First-principles data

Hf6AuSn (space group Pm-3) was studied in r²SCAN, where its average DOS within approximately ±0.4 eV of the Fermi level equals 0.756 states/eV per atom and its highest Gamma-point phonon wavenumber of the calculated cell equals 218.7 1/cm.

Within PBEsol, InGa6N5As2 (space group R3m) is found to have an average DOS within approximately ±0.4 eV of the Fermi level of 0.124 states/eV per atom.

Within PBEsol, ZrVSn intermetallic (space group P4/nmm) is found to have an average DOS within approximately ±0.4 eV of the Fermi level of 0.597 states/eV per atom.

Cd3HgO4 (space group Pm-3m) was studied in r²SCAN, where its average DOS within approximately ±0.4 eV of the Fermi level equals 0.097 states/eV per atom, its highest Gamma-point phonon wavenumber of the calculated cell equals 376.9 1/cm and its enthalpy of mixing ΔH_mix from the Fm-3m end members CdO and HgO equals 7.743 meV/atom.

nickel tin antimonide (Ni6SnSb) (space group P-6m2) was studied in LDA, where its average DOS within approximately ±0.4 eV of the Fermi level equals 0.763 states/eV per atom and its enthalpy of mixing ΔH_mix from the P63/mmc end members Ni3Sn and Ni3Sb equals -6.315 meV/atom.

Within r2SCAN+rVV10, ScPdCu2Ni2 intermetallic (space group Imm2) is found to have an average DOS within approximately ±0.4 eV of the Fermi level of 0.732 states/eV per atom and an enthalpy of mixing ΔH_mix from the F-43m end members ScPdNi4 and ScPdCu4 of -9.896 meV/atom.

Within HSE06, scandium tin oxide (Sc3SnO) (space group Pm-3m) is found to have an average DOS within approximately ±0.4 eV of the Fermi level of 0.790 states/eV per atom.

NiAuIn4 intermetallic (space group P4/mmm) was studied in r²SCAN (remark: doubtful), where its average DOS within approximately ±0.4 eV of the Fermi level equals 0.392 states/eV per atom.

Within r2SCAN+rVV10, Zr6Ti4CuAg intermetallic (space group I4/mmm) is found to have an average DOS within approximately ±0.4 eV of the Fermi level of 1.070 states/eV per atom.

Within LDA, ordered TaSi0.75Ge0.25S (space group I-42m) is found to have an average DOS within approximately ±0.4 eV of the Fermi level of 0.421 states/eV per atom.

IrPb intermetallic (space group P6_3/mmc) was studied in r²SCAN, where its average DOS within approximately ±0.4 eV of the Fermi level equals 0.539 states/eV per atom and its highest Gamma-point phonon wavenumber of the calculated cell equals 160.0 1/cm.

rhenium platinum molybdenum sulfide (RePtMo2S8) (space group P-6m2) was studied in r2SCAN+D3(BJ), where its average DOS within approximately ±0.4 eV of the Fermi level equals 0.394 states/eV per atom, its DOS spin polarization near E_F equals 17.07 %, its G_Hill equals 24.25 GPa, its Young's modulus (Voigt–Reuss–Hill average) equals 63.02 GPa, its elastic modulus C11 equals 143.7 GPa and its elastic modulus C12 equals 84.38 GPa.

InGeGaTe3 (space group C2) was studied in r²SCAN, where its average DOS within approximately ±0.4 eV of the Fermi level equals 0.371 states/eV per atom.

Within r2SCAN+D4, Cu2SiO4 (space group I-42d) (-0.8% biaxial strain in the (001) plane) is found to have an average DOS within approximately ±0.4 eV of the Fermi level of 0.368 states/eV per atom, a DOS spin polarization near E_F of -82.89 %, a max. atomic spin moment m_s of 0.694 Bohr magnetons, a ΔE vs. the undeformed cell of 0.250 meV/atom and an average in-plane normal stress (+ tensile, − compressive) of -0.522 GPa.

Within r2SCAN+SOC, ordered BaHf0.5Zr0.5Au2Ga2 (space group Imm2) is found to have an average DOS within approximately ±0.4 eV of the Fermi level of 0.375 states/eV per atom.

Within LDA, rubidium palladium copper chloride (Rb2PdCuCl6) (space group Fm-3m) is found to have an average DOS within approximately ±0.4 eV of the Fermi level of 0.229 states/eV per atom.